Calculated properties

RPBE//rev-vdW-DF2 run on NH₂NH on NH/Ru(101̄5) at a precoverage of 8.9 NH/nm², slab area 1.35 × 10⁻¹⁴ cm² per cell (remark: the same calculation in rev-vdW-DF2 missed its lab check on clean surfaces) finished: formation energy (against NH3(g) and H2(g)) = 2.62 eV, change in adsorption energy from the clean surface (positive if weaker) = 1.67 eV
optB88-vdW//rev-vdW-DF2 run on BH₂(ads) on Cl-precovered Rh(211) with an Cl areal density of 5.6 × 10^14 cm⁻², slab area 1.07 × 10⁻¹⁴ cm² per cell (remark: the same calculation in rev-vdW-DF2 missed its lab check on clean surfaces) finished: formation energy (against BH3(g) and H2(g)) = -1.56 eV, change in adsorption energy from the clean surface (positive if weaker) = 0.77 eV
DFT (r2SCAN) run on As on Si's site near the interface of SiO2 on Si0.75Ge0.25(001) strained to Si, 1.2 Å into the amorphous SiO2 from interface 1, at a site bonded to 4 O, Fermi level at the VBM of Si0.75Ge0.25, against grey As and Si (remark: one site in one model; includes a wider rearrangement of the stack; not checked against measurements) finished: formation energy (charge +1) = 5.42 eV, formation energy (charge 0) = 5.48 eV
DFT (r2SCAN) run on interstitial H near the interface of SiO2 on GaN(1-100), 1.9 Å into the amorphous SiO2 from interface 2, bonded to 1 O at charge +1, bonded to 1 Si at charge -1, Fermi level at the VBM of GaN, against H2 molecules (remark: one site in one model; its depth differs with its charge; not checked against measurements) finished: formation energy (charge -1) = 3.10 eV
RPBE//rev-vdW-DF2 run on C adsorbed at the Ni termination of δ-Ni₂Si(100) (b < a < c axis convention) in the presence of 13.4 pre-adsorbed Si per nm², slab area 1.05 × 10⁻¹⁴ cm² per cell (remark: the same calculation in rev-vdW-DF2 missed its lab check on clean surfaces) finished: formation energy (against CH4(g) and H2(g)) = 2.24 eV, change in adsorption energy from the clean surface (positive if weaker) = -0.57 eV
HISS run on nitrogen on the oxygen site near the interface of a-HfO₂ on a-In₃GaZn₂O₈, 0.5 Å into the amorphous In3GaZn2O8 from interface 1, at a site bonded to 1 Ga + 1 Hf + 1 Zn, Fermi level at the VBM of amorphous In3GaZn2O8, against N2 molecules and O2 molecules (remark: one site in one model; not checked against measurements) finished: formation energy (charge +1) = 3.34 eV, formation energy (charge 0) = 5.04 eV
HISS run on a Si vacancy near the interface of SiO2 on relaxed Si0.25Ge0.75(001), 0.2 Å into the amorphous SiO2 from interface 1, at a site bonded to 2 O + 2 Si, Fermi level at the VBM of Si0.25Ge0.75, against Si (remark: one site in one model; the defect moves or rebonds away from this site; includes a wider rearrangement of the stack; not converged with the cell's size; not checked against measurements) finished: formation energy (charge -2) = 4.03 eV
DFT (r2SCAN) run on N on Si's site near the interface of pseudomorphic Si0.75Ge0.25 on Si(001), 2.4 Å into the Si0.75Ge0.25 from interface 1, at a site bonded to 4 Si, Fermi level at the VBM of Si0.75Ge0.25, against N2 molecules and Si (remark: one site in one model; not checked against measurements) finished: formation energy (charge +1) = 1.53 eV, formation energy (charge 0) = 1.43 eV, formation energy (charge -1) = 1.81 eV
DFT (r2SCAN) run on a Si vacancy near the interface of HfO2/SiO2 on Si0.75Ge0.25(001) strained to Si, 7.3 Å into the Si0.75Ge0.25 from interface 4, the lower (001) face of Si0.75Ge0.25 against SiO2, at a site bonded to 1 Ge + 3 Si, Fermi level at the VBM of Si0.75Ge0.25, against Si (remark: one site in one model; includes a wider rearrangement of the stack; the carrier is trapped on other atoms nearby; not checked against measurements) finished: formation energy (charge +1) = 3.56 eV
DFT (r2SCAN) run on a Ge vacancy near the interface of GeO2 on Ge(001), 3.5 Å into the Ge from interface 1, at a site bonded to 4 Ge, Fermi level at the VBM of Ge, against Ge (remark: one site in one model; not checked against measurements) finished: formation energy (charge -3) = 3.44 eV
DD-PBE0 run on N on O's site in amorphous Ga-Zn oxide (Ga:Zn = 5:1), at an O site originally bonded to Ga at 1.84 Å, Ga at 1.86 Å, Ga at 2.01 Å, Fermi level at the conduction band minimum, against ½N2 and ½O2 (remark: a learned potential made the glass; not checked against measurements, and a related check on crystals missed; one site in one model; may include the glass's own relaxation) finished: formation energy (charge -1) = 2.84 eV
hybrid DFT (HSE06) run on Ga vacancy near the interface between HfO₂ and GaAs(110), 3.3 Å into the GaAs from interface 2, the lower (110) face of GaAs against HfO2, at a site bonded to 4 As, Fermi level at the VBM of GaAs, against α-Ga (remark: one site in one model; includes a wider rearrangement of the stack; not converged with the cell's size; a hybrid's energy for a metal is a doubtful reference; not checked against measurements) finished: formation energy (charge +2) = 3.03 eV
rev-vdW-DF2 run on SiI₂N(CH₃)₂ adsorbed on the (131) surface of C54-phase TiSi₂ with mixed Si/Ti termination (lattice parameters a < b < c) (remark: this method missed its lab check; an adsorbate has partly split; some starts fell apart, so it may be short-lived) finished: formation energy (against CH4(g), NH3(g), SiH4(g), HI(g) and H2(g)) = -2.69 eV
hybrid DFT (HSE06) run on C interstitial near the Al₂O₃/4H-SiC(0001) interface, 0.7 Å into the amorphous Al2O3 from interface 1, the Si face, (0001), of 4H-SiC against Al2O3, bonded to 1 C + 3 Si at charge +2, bonded to 4 Si at charge -2, Fermi level at the VBM of 4H-SiC, against graphite (remark: one site in one model; the defect moves or rebonds away from this site; not checked against measurements) finished: formation energy (charge 0) = 4.82 eV
r2SCAN+rVV10//rev-vdW-DF2 run on RhCl₂ adsorbate on the RhAl(110) slab with mixed Al–Rh termination and a pre-existing I adlayer of 4.9 atoms/nm², slab area 1.01 × 10⁻¹⁴ cm² per cell (remark: the same calculation in rev-vdW-DF2 missed its lab check on clean surfaces) finished: formation energy (against Rh(s), HCl(g) and H2(g)) = -0.74 eV, change in adsorption energy from the clean surface (positive if weaker) = 1.11 eV
optB88-vdW//rev-vdW-DF2 run on adsorbed O atom on the Si-terminated (011) surface of IrSi (cell axes b < a < c) carrying 15.3 preadsorbed Si per nm², slab area 1.57 × 10⁻¹⁴ cm² per cell (remark: the same calculation in rev-vdW-DF2 missed its lab check on clean surfaces; the layer is metastable) finished: formation energy (against H2O(g) and H2(g)) = -1.60 eV, change in adsorption energy from the clean surface (positive if weaker) = -1.67 eV
RPBE//rev-vdW-DF2 run on CH2CH2OH adsorbed on Ir(111) precovered with 7.8 CO per nm², 1.03 nm² cell (remark: the same calculation in rev-vdW-DF2 missed its lab check on clean surfaces; the layer rearranges into a higher form than its reference, and a lower one may exist) finished: formation energy (against CH4(g), H2O(g) and H2(g)) = 3.77 eV, change in adsorption energy from the clean surface (positive if weaker) = 1.37 eV
RPBE//rev-vdW-DF2 run on CH3C(CH3)NCCH3 adsorbed on Al/Cu-terminated θ-CuAl2(101) (remark: the same calculation in rev-vdW-DF2 missed its lab check) finished: formation energy (against CH4(g), NH3(g) and H2(g)) = 6.33 eV
RPBE//rev-vdW-DF2 run on Hf(cyclo[CCHCHCHCH])CpCl2 adsorbed on Si-terminated HfSi(210) (axes b < c < a) (remark: the same calculation in rev-vdW-DF2 missed its lab check; an adsorbate's ring lies on the surface, and has nearly left its metal) finished: formation energy (against Hf(s), CH4(g), HCl(g) and H2(g)) = 8.70 eV
rev-vdW-DF2 run on C2H5 adsorbed on Mo(110) precovered with 1.1 PhMe per nm², slab area 1.75 × 10⁻¹⁴ cm² per cell (remark: this method missed its lab check on clean surfaces) finished: formation energy (against CH4(g) and H2(g)) = 0.50 eV
RPBE//rev-vdW-DF2 run on Al(CH3CH(CH2)CH3)(dmap) adsorbed on Al-terminated Ni2Al3(10-11), dmap: 1-dimethylamino-2-propoxide (remark: the same calculation in rev-vdW-DF2 missed its lab check) finished: formation energy (against Al(s), CH4(g), H2O(g), NH3(g) and H2(g)) = 7.19 eV
HSE06 (relaxed in HSE06) run on molecular O₂ interstitial defect in amorphous InZnO (In/Zn = 1/1), averaged over sites bordering voids, Fermi level at the bottom of the conduction band, O₂ gas as reference (remark: a learned potential made the glass; not checked against measurements, and a related check on crystals missed; without dispersion) finished: formation energy (charge 0) = 1.42 eV
optB88-vdW//rev-vdW-DF2 run on adsorbed Zn(C₂H₅)₂Cl on W(110) (remark: the same calculation in rev-vdW-DF2 missed its lab check; a bond is so stretched that an adsorbate may be little more than its pieces; some starts fell apart, so it may be short-lived) finished: formation energy (against Zn(s), CH4(g), HCl(g) and H2(g)) = 1.48 eV
optB88-vdW//rev-vdW-DF2 run on AlH2Cp adsorbed on Al-terminated NiAl(100) (remark: the same calculation in rev-vdW-DF2 missed its lab check; an adsorbate's ring lies on the surface, and has nearly left its metal) finished: formation energy (against AlH2Cp(g)) = -3.45 eV, formation energy (against Al(s), CH4(g) and H2(g)) = 2.96 eV